Simulation summary

compound; symmetry; system; functional; result
Y₂MgTe₄; I4₁/amd, tetragonal; Se(Te), sublattice concentration 1/16; GGA-PBEsol; "cell parameter a 8.739 Å; c 12.33 Å; doped-site bond distance d_avg, averaged over the 4 nearest neighbours 2.805 Å; ΔV/V (per-atom volumes) -1.392 %"
Fe4CoSi; -; (101) film, about 11 Å thick (on the ordered crystal's own axes); GGA-PBEsol; "cell parameter a 2.794 Å; b 8.711 Å; mean distance to the closest neighbouring atom 2.374 Å; separation of the outermost nuclei along the surface normal 9.600 Å"
SrCF; C2/m; Si substituting for C, 1 in 8; r²SCAN; "cell parameter a 7.255 Å; b 4.124 Å; c 7.435 Å; mean dopant–nearest-neighbour distance 1.663 Å; ΔV/V (per-atom volumes) 4.151 %"
Cs4AuBr3; Cmmm; -; HSE; "cell parameter a 10.45 Å; b 14.75 Å; c 5.211 Å"